| Formula | Symmetry | Case | Functional | Remark | Result |
|---|---|---|---|---|---|
| *CHCCHCO → *CCCHCO + *H over Ru(101̄1) | - | - | harmonic transition-state theory on RPBE//rev-vdW-DF2 | - | base-10 logarithm of the forward reaction rate constant in s⁻¹ at 200 °C 4.8; base-10 logarithm of the forward reaction rate constant in s⁻¹ at 300 °C 6.4; base-10 logarithm of the forward reaction rate constant in s⁻¹ at 400 °C 7.4; log10 of the backward rate constant in site⁻¹ s⁻¹ at 300 °C and unit coverages 6.1; log10 of the fraction of gas-phase collisions with the surface that lead to reaction at 300 °C 0.0 |
| reaction GeCl₃(O₂CH)(g) + e⁻ → GeCl₂(O₂CH)⁺(g) + Cl⁻(g) + e⁻ | - | - | PBE0-D3(BJ)//ωB97X-D3(BJ) | not checked against measurements | minimum energy thermochemically required for the reaction at 0 K 7.83 eV |
| InGaZnO₄ (amorphous, low density, 4.75 g/cm³) | - | O vacancy holding one H (charge 0; as H on metal; the missing O was bonded to 1 In, 1 Ga and 1 Zn; nearest metals In at 1.8 Å, Zn at 2.0 Å, Ga at 2.3 Å, In at 3.7 Å and Zn at 4.1 Å) | HSE06 on r2SCAN geometries | not checked against measurements; a learned potential made the glass; this form is never the stable one in HSE06 | RMS field spread σB of the whole In, Ga and H EPR hyperfine pattern about its center of gravity 483.0 mT; standard deviation of the full EPR spectrum due to In, Ga and H hyperfine splittings excluding the largest-contributing nucleus 24.4 mT; spin participation ratio (as a fraction of a cell of about 170 atoms) 0.036 |
| gas-phase reaction Pd(mmp)2 → Pd(mmp) + mmp | - | mmp: 1-methoxy-2-methyl-2-propoxo | a collision-limit estimate on PBE0-D3(BJ) | not checked against measurements | log10 of the upper limit to the high-pressure-limit rate constant (s⁻¹) at 200 °C -10.4; log10 of the upper limit to the high-pressure-limit rate constant (s⁻¹) at 300 °C -4.7; log10 of the upper limit to the high-pressure-limit rate constant (s⁻¹) at 400 °C -0.7 |
| SiO₂ (amorphous, Si-CH₃ coverage 4.1 nm⁻²) | - | Hf atom (bonded to 4 I, and to 2 O of the surface) of intact adsorbed HfI4, areal coverage of 0.69 per square nanometer | r2SCAN ΔSCF on r2SCAN+rVV10 geometries | not checked against measurements; one small patch, and a learned potential made the glass; at best metastable, as a reacted form is lower; less sure for a transition metal in a compound | Hf 4f7/2 CLS relative to Hf coordinated to 4 I in an isolated HfI₄ molecule -1.50 eV; initial-state contribution to the hafnium 4f7/2 chemical shift from hafnium with 4 bonded iodine neighbours in HfI₄ vapour -0.87 eV; Hf 4f7/2 BE shift due to final-state effects, referenced to Hf with 4 bonded I neighbors in HfI₄ vapor -0.63 eV |
| *SiCl₂(CH₃)₂ → *SiCl(CH₃)₂ + *Cl over Ir(111) | - | - | harmonic transition-state theory on rev-vdW-DF2 | this method missed its lab check on barriers | base-10 logarithm of the forward reaction rate constant in s⁻¹ at 200 °C 6.6; base-10 logarithm of the forward reaction rate constant in s⁻¹ at 300 °C 7.5; base-10 logarithm of the forward reaction rate constant in s⁻¹ at 400 °C 8.2; log10 of the backward rate constant in site⁻¹ s⁻¹ at 300 °C and unit coverages -2.2; log10 of the fraction of gas-phase collisions with the surface that lead to reaction at 300 °C -4.0 |
| β-Si3N4 | P63/m | C on Si's site | G₀W₀@r2SCAN + r2SCAN relaxation energies | a charge may not be stable; the host's gap may be too narrow; not converged with the cell's size; not checked against measurements | ε(0/-1) − Ev 4.84 eV; ε(-1/-2) − Ev 4.63 eV |
| HCOOH* + Cl* → HCOO* + HCl* on Mo(110) (8.0 Cl/nm² precoverage) | - | 1.12 nm² surface supercell | harmonic transition-state theory on rev-vdW-DF2 | this method missed its lab check on clean surfaces' barriers; the layer rearranges into a higher form than its reference, and a lower one may exist; the barrier may be far too high, as the path may not begin at the reactant's lowest pose; may be too fast, as any rise to the separated fragments isn't counted | log10 of the forward rate constant in site⁻¹ s⁻¹ at 200 °C and unit coverages 1.4; log10 of the forward rate constant in site⁻¹ s⁻¹ at 300 °C and unit coverages 3.7; log10 of the forward rate constant in site⁻¹ s⁻¹ at 400 °C and unit coverages 5.3 |
| wurtzite GaN with Gd on 33.3% of the cation sites | - | (0001) film at +2% biaxial strain, one quasi-random Ga32Gd16N48 cell | r2SCAN+rVV10 | not checked against measurements | cell parameter a 3.472 angstrom; c-axis lattice constant 5.246 angstrom |
| chlorine-on-oxygen substitutional defect in amorphous indium-gallium-zinc oxide (In:Ga:Zn molar ratio of 4:2:3) | - | on a fourfold O site with Ga (1.89, 1.92 Å) and In (2.29, 2.30 Å) neighbors in the pristine host, Fermi energy at the conduction band edge, with respect to ½Cl₂ and ½O₂ | HISS | a learned potential made the glass; not checked against measurements; one site in one model; includes a lasting rearrangement of the glass | defect formation energy, q = -1 4.17 eV |
| elementary step *CH₃N → *CH₂N + *H on tetragonal-phase MoSi₂(110) with mixed Mo/Si termination | - | - | harmonic transition-state theory on rev-vdW-DF2 | this method missed its lab check on barriers | base-10 logarithm of the forward reaction rate constant in s⁻¹ at 200 °C 5.7; base-10 logarithm of the forward reaction rate constant in s⁻¹ at 300 °C 6.8; base-10 logarithm of the forward reaction rate constant in s⁻¹ at 400 °C 7.6; log10 of the backward rate constant in site⁻¹ s⁻¹ at 300 °C and unit coverages 9.0 |
| reaction Ni(tmeda)Cl2* + Si* → Ni(tmeda)Cl* + SiCl* on Ni-terminated δ-Ni2Si(100) (axes b < a < c) | - | tmeda: tetramethylethylenediamine | RPBE//rev-vdW-DF2 | this method puts whole depositions too far uphill; the surface itself rearranges | energy of reaction with all species adsorbed separately -0.97 eV |
| rhodium silicide | Pnma | tungsten-for-silicon substitution | LAK + defect scattering theory | not checked against measurements; only the initial slope, as a whole at.% may add far less; may not be converged with the cell's size | direction-averaged residual resistivity per atomic percent in the dilute limit 162 μΩ cm per at.% |
| one Li atom on free-standing pristine monolayer 1H-MoS2, at 4% biaxial tension | - | where it lands | r2SCAN+rVV10 | - | q_Bader(Li) 0.91 e; d_min(Li–S) 2.41 angstrom; d_min(Li–Mo) 2.97 angstrom |
| solid Al₂O₃ | R-3c | etch reaction 1/2 Al2O3(s) + 3 HCl(g) + TMEDA(g) → AlCl3(TMEDA)(g) + 1.5 H2O(g) (TMEDA = tetramethylethylenediamine) | ωB97M-V//r2SCAN+rVV10 | only r2SCAN+rVV10 has a lab check's verdict | energy of the overall reaction per atom removed -0.36 eV |
| the gas-phase dissociation ZnPh⁺ → Zn⁺ + Ph | - | - | ωB97M-V//ωB97X-D3(BJ) | not checked against measurements | fragmentation energy at 0 K 3.36 eV |
| CaAu | Cmcm | structure optimized with r2SCAN, axes chosen so that b > c > a | r2SCAN with spin–orbit coupling | - | ρλ along the a axis at constant λ 19.0 ×10⁻¹⁶ Ω m²; ρ₀λ product along b (constant mean free path approximation) 16.1 ×10⁻¹⁶ Ω m²; product of bulk resistivity and electron mean free path for current along c, with constant mean free path 10.4 ×10⁻¹⁶ Ω m²; resistivity scaling figure of merit ρλ (constant-λ approximation, from orientation-averaged σ) 14.2 ×10⁻¹⁶ Ω m² |
| V_O defect in amorphous Ga-Zn oxide, Ga/Zn = 5/1 | - | 174-atom supercell, sample 3 | DD-PBE0 + transition-state theory with r2SCAN prefactors | a learned potential made the glass; not checked against measurements; corrected for the glass's own relaxation | log10 diffusion coefficient (cm²/s) of the defect with charge +2 at T = 100 °C -22.5; log10 diffusion coefficient (cm²/s) of the defect with charge +2 at T = 200 °C -17.9; log10 diffusion coefficient (cm²/s) of the defect with charge +2 at T = 300 °C -14.9; log10 diffusion coefficient (cm²/s) of the defect with charge +2 at T = 400 °C -12.9 |
| polar orthorhombic (Pca21) ZrO2 | - | (111) film at +3% biaxial strain, single domain, axis 1 the long one and 3 along the polarization as counted from fluorite | GGA-PBEsol | not checked against measurements | out-of-plane d33,f of a substrate-clamped film 1.23 pm/V |
| RuCl4* + SiCl3* → RuCl3* + SiCl4* on Ru/Si-terminated RuSi(110) (CsCl-type) | - | - | harmonic transition-state theory on r2SCAN+rVV10//rev-vdW-DF2 | the same calculation in rev-vdW-DF2 missed its lab check on barriers; the barrier may be too low, as DFT didn't follow the whole path; only an estimate, as no saddle converged | log10 of the forward rate constant in site⁻¹ s⁻¹ at 200 °C and unit coverages -1.1; log10 of the forward rate constant in site⁻¹ s⁻¹ at 300 °C and unit coverages 1.3; log10 of the forward rate constant in site⁻¹ s⁻¹ at 400 °C and unit coverages 3.1; log10 of the backward rate constant in site⁻¹ s⁻¹ at 300 °C and unit coverages 10.3 |
| clean Cu(111) | - | N atom (in C6H18N3Ti; bonded to 2 C and Ti; one of 3 alike) of the adsorbed product of the step Ti(NMe2)4 → Ti(NMe2)3* + NMe2*, areal coverage of 1.14 per square nanometer | r2SCAN ΔSCF on r2SCAN+rVV10 geometries | its lab check passed, but had no case like this; the product may have lower forms | EB(N 1s) (EF = 0, calibrated to one experimental line) 398.06 eV |
| ordered Hf₀.₅Zr₀.₅O₂ | Pc | pair made of a nitrogen-for-oxygen substitution and a carbon-for-oxygen substitution, chemically ordered alloy, most stable configuration at every charge state | r2SCAN meta-GGA | not checked against measurements | lowest diagonal component of the elastic dipole tensor in its principal axes, for charge state +3 and a Fermi level at the valence band edge (positive if it swells the crystal) 1.5 eV; middle of the three eigenvalues of the elastic dipole P, charge state q = +3, Fermi level pinned at the VBM, P > 0 for expansion 13.2 eV; P1 in the +3 charge state for EF = Ev (elastic dipole principal values ordered P1 ≥ P2 ≥ P3, positive for dilatation of the crystal) 15.5 eV |
| nitrogen-on-oxygen substitutional defect in amorphous indium-gallium-zinc oxide (In:Ga:Zn molar ratio of 1:1:2) | - | EF at CBM, vs. ½N₂ and ½O₂, original O-site coordination: 1 Ga (1.88 Å) + 3 Zn (2.02, 2.07, 2.08 Å) | HSE06 hybrid DFT | a learned potential made the glass; not checked against measurements, and a related check on crystals missed; one site in one model; may include the glass's own relaxation | defect formation energy, q = +1 6.26 eV |
| gas-phase reaction AlH2(SH) → AlH2 + SH | - | - | PBE0-D3(BJ) | - | Al-S internuclear distance to the outgoing ligand in the undissociated reactant 2.181 angstrom; total WMBO to the leaving ligand 1.12; reciprocal of the compliance constant of the bond that breaks 222 N/m; QTAIM charge of the leaving ligand in the reactant -0.77 e; vertical electronic dissociation energy (unrelaxed fragments) 408 kJ/mol |